Computed values

| Formula | Case | Theory | Remark | Result |
|---|---|---|---|---|
| GaAs | N–S defect pair (NAs–SAs), charge +1, Cs symmetry, local vibrational mode: the 2nd highest of 3 | r2SCAN | the cell may be too small | harmonic wavenumber 448 cm-1; harmonic wavenumber (64-site cell, one k-point) 454 cm-1; harmonic wavenumber (¹⁵N in place of ¹⁴N at the defect's N) 434 cm-1 |
| reaction Rh(CH2CHCH2)(CO)2* → Rh(CH2CCH2)(CO)2* + H* on Si-terminated MnP-type RhSi(011) (axes b < a < c) precovered with 7.6 CH3 per nm² | surface cell area 1.58 nm² | harmonic transition-state theory on optB88-vdW//rev-vdW-DF2 | the same calculation in rev-vdW-DF2 missed its lab check on clean surfaces' barriers; the layer rearranges into a higher form than its reference, and a lower one may exist; the barrier may be far too high, as the path may not begin at the reactant's lowest pose; the search may have missed a lower arrangement of the layer; the barrier may be too low, as DFT didn't follow the whole path; may be too fast, as any rise to the separated fragments isn't counted | log10 of the forward rate constant in s⁻¹ (200 °C) -4.4; log10 of the forward rate constant in s⁻¹ (300 °C) -1.1; log10 of the forward rate constant in s⁻¹ (400 °C) 1.3 |
| hexagonal BN | B-on-N antisite defect (BN), μ$_{tot}$(q = 0) = 0 μB, μ$_{tot}$(q = -1) = 1 μB | r2SCAN | such values missed their lab check | emission width at 0 K (electron capture at charge 0) 0.42 eV; emission width at 0 K (hole capture at charge -1) 0.43 eV |
| bare TiO$_{2}$ anatase (001) | etch step CCl4(g) → CCl3 (near the surface, with no covalent bond to it) + Cl (on 1 Ti), with the surface's Ti-O and Ti-O parted, where the CCl3 is held as a cation (CCl4 breaking its C-Cl bond), 1.28 nm² surface cell | RPBE//r²SCAN+rVV10 | not checked against measurements; the surface is metastable, as it has a lower form | adsorption energy before reaction (negative if bound) 0.24 eV; reaction energy (from the separated reactants to the product) 0.55 eV |